rock-salt LaTe (space group Fm3̄m, cubic), biaxial ε_∥ = -0.75%, (110) plane | PET-OMat-S (machine-learned potential) | energy relative to the unstrained cell 0.951 meV/atom | mean in-plane stress, positive in tension -0.611 GPa
Sn₅Ge₁₁ (space group Pm, monoclinic), biaxial ε_∥ = -0.8%, (001) plane | DFT-r2SCAN | energy relative to the unstrained cell 1.710 meV/atom | mean in-plane stress, positive in tension -1.140 GPa
SnCSi₆ (space group P4̄2m, tetragonal), under uniaxial strain of +1.5% in the [001] direction | DFT (LDA) | energy relative to the unstrained cell 1.357 meV/atom | uniaxial stress, positive in tension 1.623 GPa
AlGaN₂ (space group Pmn2₁, orthorhombic), under biaxial strain of +1.6% in the (001) plane, other dimensions fixed | SevenNet-0+D3(BJ) (machine-learned potential) | energy relative to the unstrained cell 8.204 meV/atom | mean in-plane stress, positive in tension 7.258 GPa
SiGe₅N₈ (space group I4̄, tetragonal), biaxial ε_∥ = +0.75%, (001) plane | PET-MAD-S 1.6 (machine-learned potential) | energy relative to the unstrained cell 1.113 meV/atom | mean in-plane stress, positive in tension 2.172 GPa
beta-Ga₂O₃ (space group C2/m, monoclinic), biaxial ε_∥ = +2%, (100) plane | PET-OMat-S (machine-learned potential) | energy relative to the unstrained cell 5.869 meV/atom | mean in-plane stress, positive in tension 4.143 GPa
corundum-type In₂O₃ (space group R3̄c, rhombohedral), under biaxial strain of +2% in the (112̄0) plane, other dimensions fixed | PBE+D3(BJ) | energy relative to the unstrained cell 10.45 meV/atom | mean in-plane stress, positive in tension 6.043 GPa
FeNaO₂ (space group C2/m, monoclinic), under uniaxial strain of +1% in the [001] direction | DFT-r2SCAN (remark: doubtful) | energy relative to the unstrained cell 0.484 meV/atom | uniaxial stress, positive in tension 1.706 GPa